Task: estimate the DFT (LDA) result for tetragonal Sc2CS (space group I-42d).
Answer: enthalpy of formation -1.2 eV/atom